First-principles data

[CHGNet 0.3.0 (machine-learned potential)] In2TeS [Ama2], at 2 GPa: volume per atom = 27.4 Å³ per atom
[DFT (PBE)] Ga4Al2P3As3 [P3m1]: volume per atom = 22.2 Å³ per atom